First-principles data

According to rVV10, C10H8BrAs3O2 (No. 11) has an energy of formation of 0.0 eV per atom. According to DFT-r2SCAN, AuAlS2 (No. 122) has a lowest optical phonon at the zone centre (negative if imaginary) of -48.42 cm⁻¹.